Computed values

With HSE06 on r2SCAN geometries, we obtain for an O atom (bonded to 4 In; 3.89 Å from the defect) at an O vacancy holding one H (charge +1; as H on metal; the missing O was bonded to 4 In; nearest metals In at 1.9 Å, In at 2.2 Å, In at 2.2 Å, In at 2.7 Å and In at 3.4 Å) in amorphous In2O3 (remark: such values missed their lab check; a learned potential made the glass) a ¹⁷O quadrupolar coupling constant C_Q of -2.77 MHz.

Calculations on an O atom (bonded to 4 In and 1 Zn; to 3 In and 1 Zn without the defect; 3.17 Å from the defect) at an O vacancy (charge +2; the missing O was bonded to 4 In; nearest metals In at 2.3 Å, In at 2.4 Å, In at 2.5 Å, In at 2.6 Å and Ga at 3.5 Å) in amorphous mixed oxide of indium, gallium and zinc in the atomic proportions 3:1:2 with LAK on r2SCAN geometries (remark: such values missed their lab check; a learned potential made the glass) yield a ¹⁷O quadrupolar coupling constant C_Q of -1.79 MHz.

Calculations on an O atom (bonded to 2 In, 1 Ga and 1 Zn; 3.24 Å from the defect) at an O vacancy (charge 0; the missing O was bonded to 1 In and 2 Ga; nearest metals Ga at 1.5 Å, Ga at 1.7 Å, In at 2.7 Å, Ga at 3.3 Å and Zn at 3.6 Å) in amorphous mixed oxide of indium, gallium and zinc in the atomic proportions 3:2:1 with r2SCAN (remark: such values missed their lab check; a learned potential made the glass; the sign means little, as η is near 1) yield a ¹⁷O quadrupolar coupling constant C_Q of 2.68 MHz and an asymmetry parameter η of the electric field gradient tensor of 0.98.

With LAK on r2SCAN geometries, we obtain for an O atom (bonded to 2 In and 1 Zn; 3.57 Å from the defect) at interstitial H (charge -1; as a hydroxyl; nearest metals Zn at 2.6 Å, In at 2.6 Å, In at 2.9 Å, In at 2.9 Å and In at 3.0 Å) in amorphous mixed oxide of indium, gallium and zinc in the atomic proportions 2:1:2 (remark: such values missed their lab check; a learned potential made the glass; it may ionize in a larger cell; metals trap two of the electrons, and in HSE06 such forms are almost never as stable as charge +1) a ¹⁷O quadrupolar coupling constant C_Q of 3.97 MHz.

With LAK on r2SCAN geometries, we obtain for an O atom (bonded to 3 Ga; 3.90 Å from the defect) at interstitial H (charge -1; as H on metal; nearest metals Ga at 1.6 Å, Ga at 2.5 Å, Ga at 3.0 Å, Ga at 3.2 Å and Ga at 3.3 Å) in glassy Ga$_{2}$O$_{3}$ (remark: such values missed their lab check; a learned potential made the glass; usually not the lowest form at this charge; includes a lasting rearrangement of the glass) a ¹⁷O quadrupolar coupling constant C_Q of 6.00 MHz.

With r2SCAN, we obtain for an O atom (bonded to 2 In and 2 Zn at 2.12 to 2.14 Å) in amorphous In-Ga-Zn oxide (In:Ga:Zn = 3:1:1) (defect-free, quenched sample 8) (remark: such values missed their lab check; a learned potential made the glass) a ¹⁷O quadrupolar coupling constant C_Q of 2.55 MHz and an asymmetry parameter η of the electric field gradient tensor of 0.28.

Calculations on an O atom (bonded to 3 Ga and 1 Zn at 1.86 to 2.10 Å) in amorphous ternary oxide containing gallium and zinc in a mole ratio of 5 to 1 (quenched structure 8, no defects) with HSE06 on r2SCAN geometries (remark: such values missed their lab check; a learned potential made the glass) yield a ¹⁷O quadrupolar coupling constant C_Q of -3.56 MHz.

With LAK on r2SCAN geometries, we obtain for an O atom (bonded to 3 In; 2.91 Å from the defect) at interstitial H (charge -1; as H on metal; nearest metals In at 1.9 Å, In at 2.0 Å, Ga at 2.7 Å, In at 3.2 Å and In at 3.2 Å) in amorphous ternary oxide containing indium and gallium in a mole ratio of 3 to 1 (remark: such values missed their lab check; a learned potential made the glass; usually not the lowest form at this charge; includes a lasting rearrangement of the glass) a ¹⁷O quadrupolar coupling constant C_Q of 4.21 MHz.

With HSE06 on r2SCAN geometries, we obtain for an O atom (bonded to 1 In, 2 Ga and 1 Zn; to 1 In and 2 Ga without the defect; 2.68 Å from the defect) at an O vacancy (charge +2; the missing O was bonded to 2 Ga and 2 Zn; nearest metals Ga at 1.7 Å, Zn at 2.1 Å, Ga at 2.5 Å, Zn at 2.7 Å and Ga at 3.1 Å) in reduced-density amorphous InGaZnO$_{4}$ (ρ = 4.75 g cm⁻³) (remark: such values missed their lab check; a learned potential made the glass; includes a lasting rearrangement of the glass) a ¹⁷O quadrupolar coupling constant C_Q of 5.20 MHz.

With HSE06 on r2SCAN geometries, we obtain for an O atom (bonded to 3 Ga; 3.05 Å from the defect) at interstitial H (charge -1; as a hydroxyl; nearest metals Ga at 2.3 Å, Ga at 2.5 Å, Ga at 2.6 Å, Ga at 2.7 Å and Ga at 2.7 Å) in amorphous In-Ga oxide (In:Ga = 1:5) (remark: such values missed their lab check; a learned potential made the glass; metals trap two of the electrons, and in HSE06 such forms are almost never as stable as charge +1; includes a lasting rearrangement of the glass) a ¹⁷O quadrupolar coupling constant C_Q of 6.31 MHz.

Calculations on an O atom (bonded to 2 In and 1 Zn; 3.28 Å from the defect) at two interstitial H from a split H2 (charge 0; as one H on metal and a hydroxyl; the metals nearest to either H are Zn at 1.7 Å, Zn at 1.7 Å, Zn at 2.3 Å, Zn at 2.4 Å and Zn at 2.6 Å) in amorphous In-Zn oxide (In:Zn = 1:5) with r2SCAN (remark: such values missed their lab check; a learned potential made the glass) yield a ¹⁷O quadrupolar coupling constant C_Q of 4.70 MHz and an asymmetry parameter η of the electric field gradient tensor of 0.36.

With LAK on r2SCAN geometries, we obtain for an O atom (bonded to 1 Ga and 2 Zn; 3.67 Å from the defect) at interstitial H (charge +1; as a hydroxyl; nearest metals Zn at 2.5 Å, Ga at 2.5 Å, Ga at 2.6 Å, Zn at 2.6 Å and Ga at 2.7 Å) in amorphous In-Ga-Zn oxide (In:Ga:Zn = 1:4:1) (remark: such values missed their lab check; a learned potential made the glass) a ¹⁷O quadrupolar coupling constant C_Q of 5.07 MHz.

With HSE06 on r2SCAN geometries, we obtain for an O atom (bonded to 4 In; 3.23 Å from the defect) at an O vacancy holding two H (charge 0; as two H on metals; the missing O was bonded to 3 In and 1 Ga; nearest metals Ga at 1.8 Å, In at 2.3 Å, In at 2.4 Å, In at 2.5 Å and In at 3.6 Å) in amorphous mixed oxide of indium, gallium and zinc in the atomic proportions 10:1:1 (remark: such values missed their lab check; a learned potential made the glass; includes a lasting rearrangement of the glass) a ¹⁷O quadrupolar coupling constant C_Q of -0.94 MHz.

Calculations on an O atom (bonded to 1 In, 1 Ga and 2 Zn; 2.65 Å from the defect) at an O vacancy with one H 3.6 Å away (charge -1; as H on metal; the missing O was bonded to 1 In, 2 Ga and 1 Zn; the metals nearest to the vacant site are Ga at 1.3 Å, In at 1.7 Å, Zn at 2.7 Å, Ga at 3.1 Å and Zn at 3.3 Å) in amorphous In-Ga-Zn oxide (In:Ga:Zn = 2:1:3) with r2SCAN (remark: such values missed their lab check; a learned potential made the glass; metals trap two of the electrons, and in HSE06 such forms are almost never as stable as charge +1; the sign means little, as η is near 1) yield a ¹⁷O quadrupolar coupling constant C_Q of -3.19 MHz and an asymmetry parameter η of the electric field gradient tensor of 0.93.

With r2SCAN, we obtain for an O atom (bonded to 1 In and 2 Ga at 1.82 to 2.14 Å) in amorphous ternary oxide containing indium and gallium in a mole ratio of 1 to 2 (quenched structure 7, no defects) (remark: such values missed their lab check; a learned potential made the glass) a ¹⁷O quadrupolar coupling constant C_Q of 4.29 MHz and an asymmetry parameter η of the electric field gradient tensor of 0.36.

With LAK on r2SCAN geometries, we obtain for an O atom (bonded to 5 Zn; to 4 Zn without the defect; 2.49 Å from the defect) at interstitial H (charge -1; as H on metal; nearest metals Zn at 1.6 Å, Zn at 1.7 Å, Zn at 2.0 Å, Zn at 2.7 Å and Zn at 3.4 Å) in amorphous ternary oxide containing gallium and zinc in a mole ratio of 1 to 2 (remark: such values missed their lab check; a learned potential made the glass; usually not the lowest form at this charge; the sign means little, as η is near 1) a ¹⁷O quadrupolar coupling constant C_Q of 1.20 MHz.